Computed values

We ran r2SCAN+rVV10 on pentakis(dimethylamido)tantalum adsorbed on a full inhibitor layer of acetic acid (bound by AcOH + OH* → C2H3O2* + H2O; 0.7 per nm²) on methyl-terminated amorphous SiO2 with residual OH (2.8 Si-CH3 and 1.4 OH per nm²), a model of SiOCH (1.45 nm² cell) (remark: one patch of a glass that a learned potential made; the slab may have a lower form) and found that its closest H···H contact between the adsorbed molecule and the surface is 2.17 Å, its z(Ta, precursor) − z(top heavy atom, undisturbed layer) is 1.5 Å and its net molecular charge in the adsorbed state (Bader partitioning) is 0.01 e.
When a SrTiO3–BaZrO3 perovskite superlattice with (001) orientation (1 and 1 cation planes in turn, stress-free, space group Pc, pseudocubic axes a ≤ b) is calculated with DFT (PBEsol) (remark: not checked against measurements), the unit cell parameter a is 4.056 Å, the b is 4.056 Å, the lattice parameter c is 4.034 Å, the volume per formula unit is 66.37 Å³, the average inter-octahedral bond angle at the shared anions is 166.3 deg and the max. cell-angle deviation from 90° is 0.3 deg.
We ran LC-ωPBE-D3(BJ)/SMD//B3LYP-D4 on HF2⁻-mediated Si–Si scission of SiH(GeH3)(SiH3)-SiH3 (a cluster representing SiGe) in aqueous medium (3 further explicit waters, etchant at 1 mol/L, associative path) (remark: this method missed its lab check) and found that its Gibbs free energy of the reactant complex relative to the separated reactants at 25 °C is 31.5 kJ/mol, its G_rel of the 1st TS (forming Si–F bond, 25 °C, zero at separated reactants) is 73.1 kJ/mol, its free energy of the adduct intermediate relative to the isolated reactants at 25 °C is 70.6 kJ/mol, its G_rel of TS2 (Si–Si scission + 2 H transfers, 25 °C, zero at isolated reactants) is 137.4 kJ/mol and its Gibbs free energy change from the separated reactants to the product complex at 25 °C is -28.9 kJ/mol.
We ran DD-PBE0 on an H-occupied O vacancy in amorphous In-Zn oxide with In:Zn = 1:5 (remark: a learned potential made the glass; not checked against measurements; leaves out levels buried in the valence band; some of its traps are shallow in r2SCAN, and may ionise in a larger cell) and found that its σ(occupied KS defect level) over sites, q = -1 is 0.37 eV.
We ran r2SCAN with HSE06 band edges on the point defect Be_Si in ordered Ge0.25Si0.75 (P-4m2, No. 115) (an ordered alloy, on the 2g site with 2 Si + 2 Ge neighbours at a mean 2.38 Å, with the pure elements as reservoirs) (remark: not checked against measurements) and found that its midgap formation energy is 1.69 eV and its equilibrium charge state for a mid-gap Fermi level is -2 e.
We ran r2SCAN+rVV10 on the reaction SiH3CH3(g) → SiH3* + CH3* (dissociative adsorption) at neighbouring atoms of two dimers in one row (bare Si and bare Si) on otherwise hydrogen-covered silicon (001)-(2×1) surface (2.36 nm² cell) and found that its Si–Si distance for the bond formed in the reaction, in the product is 2.34 Å and its d(C-Si) of the new bond, product is 1.89 Å.
We ran harmonic transition-state theory on RPBE//rev-vdW-DF2 on the splitting of adsorbed N2 into 2 adsorbed nitrogen atoms on the ruthenium (0001) surface carrying 5.9 NH species per square nanometer (1.02 nm² cell) (remark: the barrier may be too high, as the path starts above the reactants' lowest state) and found that its log10 of the rate constant of the forward reaction in s⁻¹ at 200 °C is -11.1, its log10 of the rate constant of the forward reaction in s⁻¹ at 300 °C is -7.1, its log10 of the rate constant of the forward reaction in s⁻¹ at 400 °C is -4.2, its log10 kb (s⁻¹ per site, unit coverages) at 300 °C is -9.6 and its log10(reaction probability per collision from the gas) at 300 °C, site blocking by the layer ignored is -20.7.
When the gas-phase dissociative ionization e⁻ + GeMe2I → GeMe2⁺ + I + 2 e⁻ is calculated with ωB97M-V//ωB97X-D3(BJ) (remark: not checked against measurements), the thermodynamic threshold energy at 0 K is 9.62 eV.
We ran DFT-LDA on antipolar Pbca ZrO2 with a cation-site La fraction of 6.25% and O-site vacancy fractions of 1.56% compensating plus 1.56% uncompensated (stress-free, one quasi-random Zr30La2O62 cell) (remark: not checked against measurements) and found that its relative energy with respect to the ferroelectric Pca2_1 phase is -9.0 meV per formula unit.
We ran ωB97M-V/SMD//B3LYP-D4 on the In(OH)2(H2O)–SbH2 molecule in water (before any attack on the bond shown by the dash) and found that its In-Sb Wiberg bond order (bond to the leaving group) is 0.98, its IAO partial charge of the central In is 1.25 e, its leaving Sb atom charge (IAO) is 0.10 e, its highest occupied orbital eigenvalue εH is -8.595 eV and its LUMO energy level (E_LUMO, potentially a diffuse state) is 0.283 eV.
We ran r2SCAN on r2SCAN+rVV10 geometries on the reaction Si-N + NH3 → Si-NH2 + H-N of one molecule with one Si-N bond in amorphous Hf2Si2O5N2 (at one 1.72 Å bond picked as typical, with the attacked Si bonded to 2 O and 2 N, and the leaving N to 3 Si at angles of 109° and 128° to the bond) (remark: the same calculation in r2SCAN+rVV10 missed its lab check on reaction energies; a learned potential made the glass; other bonds change too; the search is unsure in glasses with a metal; the attacked bond doesn't fully break) and found that its energy change on reaction, starting from the free gas and the gas-free glass (negative when favoured) is 1.72 eV.
When the reaction [C2H3O2]* + TiCl4 → Cl* + [C2H3O2]TiCl3* at a full inhibitor layer of acetic acid (bound by AcOH → C2H3O2* + ½ H2; 5.6 per nm²) on bare TiN(100) (1.78 nm² cell) is calculated with rev-vdW-DF2//r2SCAN+rVV10 (remark: not checked against measurements), the reaction energy with the products still adsorbed, referenced to the separated reactants is -0.08 eV.
We ran r2SCAN meta-GGA on lanthanum gold silicide (LaAu2Si2) (I4/mmm, No. 139) (r2SCAN structure) and found that its mean Fermi velocity vF is 8.48 ×10⁵ m/s.
When Si3N4 (P63/m) (β-Si3N4-type structure, in tension along [10-10], other stresses relaxed) is calculated with RPBE (remark: past the peak, where the crystal may have given way), the true axial stress σt under 21.9% tensile strain is 23.3 GPa.
When a V_Ge-H_i pair in rutile germanium dioxide (charge -2, spin 1/2, about Cs symmetry, nucleus: Ge with 6 O at 1.77 to 1.96 Å, 4.34 Å from the atom with the most spin) is calculated with DD-PBE0 on HSE06 geometries, the ⁷³Ge NQCC (eQV_zz/h) is 20.4 MHz and the site spin magnetisation (Voronoi-cell integration) is -0.001 electrons.
We ran r2SCAN meta-GGA on Ti on Si's site in a stack of amorphous SiO2 between Ru(0001) electrodes with 1.1 more O per nm² (2.6 Å from the electrode's outer plane at interface 1, at a site bonded to 4 O, 10.5×10¹³ per cm²) (remark: one site in one model; not checked against measurements) and found that its formation energy at the electrode's Fermi level (against hcp Ti and Si) is -1.05 eV.
When an O atom (bonded to 2 Si at 1.61 Å with an angle of 158°; 3.4 Å from the defect's centre; 2.2 Å into the amorphous SiO2 from the interface) at interstitial H (charge +1; 4.5 Å into the amorphous SiO2 from the interface) in a stack of SiO2 on Si0.75Ge0.25(001) strained to Si is calculated with PBEsol ΔSCF on HSE06 geometries (remark: atoms' shifts narrowly missed their lab check; one small model of the interface; the alloy is an ordered stand-in), the O 1s CLS vs. mean BE inside defect-free a-SiO2 is 0.46 eV, the O 1s ΔBE (initial-state part, ref. mean BE inside a-SiO2 without the defect) is 0.72 eV and the core-hole relaxation contribution to the O 1s chemical shift vs. the defect-free a-SiO2 interior average is -0.26 eV.
We ran r2SCAN+rVV10//rev-vdW-DF2 on *PF2 → *PF + *F on RuAl(100) (Al-terminated) (remark: the same calculation in rev-vdW-DF2 missed its lab check; further bonds break past the saddle) and found that its reaction barrier measured from the adsorbed reactant is 0.20 eV.
When a free-standing (10-10) nanofilm (thickness 0.43 nm) of cobalt (P63/mmc, No. 194) (4 atomic layers, both faces Co-terminated and cut 0.71 Å above the next layer) is calculated with DFT (PBEsol), the largest atomic moment, m_max is 1.78 Bohr magnetons, the minimum atomic magnetic moment m_min (negative when opposite to the largest moment) is 1.67 Bohr magnetons and the Σμ_i over all atoms in the 4-atom cell is 6.90 Bohr magnetons.
We ran PBE0-D3(BJ) on the gas-phase reaction CrCp(CO)2(NO) → Cr(CO)2(NO) + Cp (remark: not checked against measurements; the functionals disagree widely) and found that its BDE at 298 K is 418.1 kJ/mol and its ΔrS(298 K, 1 bar) is 246 J/(mol K).
When the gas-phase dissociation TeCl(NMe2)⁺ → Te(NMe2)⁺ + Cl is calculated with ωB97M-V//ωB97X-D3(BJ) (remark: not checked against measurements; spin-contaminated), the fragmentation energy at 0 K is 2.38 eV.
When O adatom on free-standing monolayer InSe is calculated with rev-vdW-DF2, the thermodynamically stable charge state with the Fermi level at mid-gap is 0.00 e.
We ran HISS + transition-state theory with r2SCAN prefactors on O-site vacancy in the amorphous phase of InGaZnO4 (168-atom sample no. 4) (remark: a learned potential made the glass; not checked against measurements; the highest saddle's energy is only estimated) and found that its Arrhenius Ea of defect diffusivity D, charge +2, 100–400 °C is 1.61 eV and its log10 of the diffusion prefactor in cm²/s (charge +2, 100 to 400 °C) is -1.3.
We ran transition-state theory on HSE06-D3(BJ)//r2SCAN+rVV10 on bis(cyclopentadienyl)dimethylhafnium adsorbed on model native oxide of W: a-WO3, 4.1 OH nm⁻² (1.46 nm² cell, gas at 10 Pa) (remark: not checked against measurements; one patch of a glass that a learned potential made) and found that its log10 θeq of the intact molecule at 250 °C, neglecting reactions is -6.5.
When the reaction Mo((CH3)3CN)2(N(CH3)2)2* → Mo((CH3)3CN)(N(CH3)2)2* + (CH3)3CN* on Mo(110) precovered with 4.6 NH per nm² (1.75 nm² cell) is calculated with r2SCAN+rVV10//rev-vdW-DF2 (remark: the same calculation in rev-vdW-DF2 missed its lab check on clean surfaces' barriers), the reaction barrier measured from the adsorbed reactant is 0.63 eV, the TS energy vs. gas-phase reactant is -3.35 eV and the ΔΔE_TS (covered − clean, each vs. gas phase) is 1.47 eV.
We ran rev-vdW-DF2 on CHCHCHCHC* → CHCHCHC* + CH* on Al/Rh-terminated RhAl(110) (remark: not checked against measurements) and found that its surface reaction energy ΔE, each adsorbate in its own cell is 0.68 eV.
When the reaction HfCp(OMe)3 → C8H13HfO3* + H* (by C-H scission; HfCp(OMe)3 = (cyclopentadienyl)trimethoxohafnium) at a full inhibitor layer of butanethiol (bound by BuSH → C4H9* + S* + ½ H2; 2.7 per nm²), less one molecule per cell, on W(110) (clean surface) (1.48 nm² cell) is calculated with rev-vdW-DF2//r2SCAN+rVV10 (remark: not checked against measurements), the transition-state energy referenced to the reactants at infinite separation is -0.80 eV, the ΔETS, inhibited minus uninhibited surface, each at its best site is 1.87 eV and the reaction energy with the products still adsorbed, referenced to the separated reactants is -2.19 eV.
When chlorine-modified α-Al2O3(0001) (5.1 O/nm² of the bare surface replaced, each by 2 Cl) (1.37 nm² cell) is calculated with r2SCAN+rVV10 (remark: a rebuilt layer, which a real surface needn't reach), the back-bond scission count per cell is 4.
We ran ωB97M-V/SMD//B3LYP-D4 with 12 explicit outer waters on [Mn(OH)3(H2O)3] (solvent: water) (octahedral, quintet) and found that its average net IAO charge on all outer waters combined is -0.01 e.
When gaseous CrI⁻ (anion of: chromium monoiodide) is calculated with ωB97M-V//ωB97X-D3(BJ) (remark: a ground state's spin is unsure), the ground-state 2S + 1 value is 7.
We ran HSE06 hybrid DFT on a C_O-V_O pair in monoclinic zirconia (charge +1, spin 1/2, on the O site with 4 Zr at a mean 2.21 Å and the O site with 3 Zr at a mean 2.09 Å, about C1 symmetry, nucleus: Zr with 6 O at 2.07 to 2.24 Å and 1 C at 2.38 Å, 2.38 Å from the atom with the most spin) (remark: this charge is never the stable one; the isotropic part is numerically unsure by about 3 MHz; the isotropic part lacks core polarization) and found that its ⁹¹Zr hyperfine interaction tensor eigenvalue closest to zero is -40.7 MHz, its intermediate-magnitude principal value of the ⁹¹Zr hyperfine tensor is -42.3 MHz and its largest-magnitude principal value of the ⁹¹Zr hyperfine tensor is -79.6 MHz.
When gaseous NHEt (name: ethylaminyl radical) is calculated with CCSD(T)//ωB97X-D3(BJ), the adiabatic electron affinity Eea is 0.59 eV.